First-principles data

Compound	Case	Method	Remark	Initial-state Zn 1s core-level binding energy shift relative to the Zn average in the defect-free film [eV]	Initial-state zinc 1s core-electron binding energy minus that of the same atom without the defect [eV]
amorphous InGaZnO4 of low density (4.75 g/cm³)	Zn atom (with a share of the trapped electrons; neighbours O at 1.92 and 1.93 Å; nearest metal In at 2.51 Å; 4.99 Å from the defect) at interstitial H (charge -1; as a hydroxyl; nearest metals Ga at 2.4 Å, In at 2.5 Å, Zn at 2.7 Å, In at 2.9 Å and In at 3.0 Å)	r2SCAN meta-GGA	not checked against measurements; a learned potential made the glass; metals trap two of the electrons, and in HSE06 such forms are almost never as stable as charge +1; without the cell's charged background, about 0.2 eV higher per unit of positive charge; with the core hole its sign may differ	0.72	0.83